At the hybrid DFT (HSE06) level, a (11-20)-oriented Bi2CuCs5 surface in R-3m, #166 (slab thickness = 6.4 Å) shows an ionization potential (IP) of 1.76 eV.

According to rMS-RPBEl, a neutral O interstitial defect (O_i) in Mo6Ta5Hf in Immm, #71 (simulation box of 24 atoms) has an average DOS within approximately ±0.4 eV of the Fermi level of 0.732 states/eV per atom.

According to DFT (r2SCAN), a neutral Ga-on-As antisite defect (Ga_As) in Ga2NAs in R3m, #160 (simulation box of 28 atoms) has a mean outward relaxation of the nearest neighbours around the defect of -0.020 Å and a maximum atomic displacement in the host lattice of 0.145 Å.

According to DFT-PBEsol, Co substituting for Ti in MgScTiS4 in Imma (1 in 4) has a substitution energy of 3.04 eV.

At the DFT-PBEsol level, a (010)-cut slab of Pt3FeV2 (~11 Å thick ({110} of the parent tetragonal lattice), outermost Pt replaced by Pd) (remark: doubtful) shows a net spin moment of 0.02 μB/atom.

According to hybrid DFT (HSE06), an I substitutional on Se (I_Se) in a sheet of PtSSe (substituted fraction x = 1/12) (remark: doubtful: a missing or small moment may come from starting with too little spin, or none) has a work function of 4.99 eV.

According to DFT-PBEsol, a (100)-oriented ordered In0.25Ga0.25Al0.5P surface in I-42m, #121 (slab thickness = 11.1 Å) has a surface formation energy of 1.16 J/m2.

According to DFT (r2SCAN), S substituting for Te in Y2BiTe in R-3m (1 in 7) has an a-axis lattice constant of 4.397 Å, a lattice parameter c of 21.41 Å, a mean distance between the dopant and its 6 nearest neighbours of 2.814 Å and a lattice volume change on a per-atom basis of -2.043 %.

At the DFT (r2SCAN) level, InAuSb in F-43m, #216 shows an enthalpy of formation of -0.07 eV/atom.

At the r²SCAN+rVV10 level, a Ta substitutional on Sc (Ta_Sc) in Pt9Sc2Y in P4/mmm, #123 (substituted fraction x = 1/4) shows an average DOS within approximately ±0.4 eV of the Fermi level of 0.509 states/eV per atom.

At the DFT (r2SCAN) level, a (100)-oriented NiCoCaSi2 surface in I-4m2, #119 (slab thickness = 3.9 Å) shows a surface formation energy of 1.65 J/m2.

At the hybrid DFT (HSE06) level, the (100) surface of InSbSe3 in Pnma (5.0 Å film) shows an electron affinity of 4.64 eV.

At the mBEEF level, wolframite-type ScTaO4 in P2/c shows a calculated largest energy gap near the Fermi level of 4.512 eV and a calculated E_LUMO − E_HOMO of 4.512 eV.

According to DFT (LDA), a (100)-oriented Ni2BaSi surface in Pmmn, #59 (slab thickness = 10.0 Å) has an average DOS within approximately ±0.2 eV of the Fermi level of 0.620 states/eV per atom.

According to DFT-PBEsol, a neutral W-on-Mo antisite defect (W_Mo) (next to 8 Mo) in Mo8W in I4/mmm, #139 (simulation box of 27 atoms) has an average DOS within approximately ±0.4 eV of the Fermi level of 0.625 states/eV per atom.

At the PET-MAD-S 1.6 (machine-learned potential) level, a Li substitutional on Mg (Li_Mg) (site 1 of 2) in YMg6Ca in P4/mmm, #123 (substituted fraction x = 1/24) shows a substitution energy of 0.20 eV.

According to DFT (r2SCAN), Ti substituting for Zr in Zr2Pd9Ge in P4/mmm (1 in 4) has an a-axis lattice constant of 3.955 Å, a lattice parameter c of 11.81 Å, a mean distance between the dopant and its 12 nearest neighbours of 2.775 Å and a lattice volume change on a per-atom basis of -1.291 %.

At the MS-B86bl level, a neutral I-on-Mg antisite defect (I_Mg) in MgLi2I4 in Cmmm, #65 (simulation box of 42 atoms) shows a calculated largest energy gap near the Fermi level of 2.698 eV and a calculated E_LUMO − E_HOMO of 0.682 eV.

According to DFT (LDA), an isolated sheet of Sn4TiS5Se5 in Cm, #8 (1 ML) has an energy of cleavage of 0.22 J/m2.

According to WC, the (001) surface of TiCuSb in I4/mmm (6.7 Å film) has an average DOS within approximately ±0.2 eV of the Fermi level of 0.915 states/eV per atom.

According to DFT (r2SCAN), a neutral missing vanadium atom (Va_V) (site 2 of 7) in Pd3V13 in Amm2, #38 (simulation box of 32 atoms) has an average DOS within approximately ±0.4 eV of the Fermi level of 1.016 states/eV per atom.

According to DFT (r2SCAN), a Si substitutional on Al (Si_Al) in AlCoF6 in R-3, #148 (substituted fraction x = 1/4) (remark: doubtful: the run may have ended in a false, metastable or unconverged electronic or spin state) has an average DOS within approximately ±0.4 eV of the Fermi level of 0.225 states/eV per atom, a near-E_F spin polarization of -100 %, a net magnetic moment of the simulation cell (spin only) of 15 μ_B and a maximum site-projected spin moment of 3.144 μ_B.

At the MACE-MPA-0 (machine-learned potential) level, SnMgK2S4 in I-42m, #121 shows an enthalpy of formation of -1.03 eV/atom.

According to DFT (r2SCAN), Ag2CaLi2P2 in R-3m, #166 has an average DOS within approximately ±0.2 eV of the Fermi level of 0.068 states/eV per atom.